crystal; space group; system; functional; remark; result
V2MoMn; Fm-3m; (110) facet, d_slab = 6.2 Å; DFT-r2SCAN; doubtful; net magnetic moment 0.2 μB/atom
2H-TaS2; -; point defect Sn_Ta, 1-in-8 replacement; DFT-r2SCAN; doubtful: the cells may differ in a second way, such as a distortion that only some of them made, so their differences needn't come from the stated change; density of states within about 0.4 eV of the Fermi level 0.457 states/eV per atom
TiCr2; Fd-3m; V substituting for Ti, 1 in 8; r2SCAN-L; -; density of states within about 0.4 eV of the Fermi level 0.663 states/eV per atom
TaNb14Rh; P4/mmm; point defect Rh_Nb⁰ (site 5 of 5), 32-site supercell; DFT-r2SCAN; -; density of states within about 0.4 eV of the Fermi level 0.998 states/eV per atom
Zr2Ni2InSb; I-42d; -; DFT-HSE06; doubtful; hole mass (harmonic mean over directions) 0.580 m_e
SrRuAlO6; P312; point defect Sr_i⁰, 27-site supercell; DFT-r2SCAN; -; "net spin moment of the cell 5 μB; largest spin moment on one atom 1.010 μB"
Be12Nb; I4/mmm; neutral Nb-on-Be antisite (12-fold site), 52-atom cell, Nb-rich; DFT-r2SCAN; -; formation energy 3.9 eV
ordered Ta1.5Nb0.5O5; P1; -; DFT-HSE06; -; "calculated widest gap near the Fermi level 4.482 eV; calculated gap between filled and empty levels 4.482 eV"